DFT results

Σ39 (752)[-111] symmetric tilt grain boundary in CsCl-type IrAl | r²SCAN | minimum Al-Al internuclear distance 2.64 Å | nearest-neighbour Al–Ir spacing (minimum) 2.41 Å | minimum Ir-Ir internuclear distance 2.73 Å
the Σ19 (532)[-111] symmetric tilt grain boundary in CsCl-type RuAl | r²SCAN | minimum Al-Al internuclear distance 2.63 Å | nearest-neighbour Al–Ru spacing (minimum) 2.41 Å | minimum Ru-Ru internuclear distance 2.51 Å
Σ9 (221)[1-10] symmetric tilt grain boundary in CsCl-type RhAl | r²SCAN | minimum Al-Al internuclear distance 2.79 Å | nearest-neighbour Al–Rh spacing (minimum) 2.38 Å | minimum Rh-Rh internuclear distance 2.70 Å
Σ65 (810)[001] symmetric tilt grain boundary in fcc Al | r²SCAN | minimum Al-Al internuclear distance 2.49 Å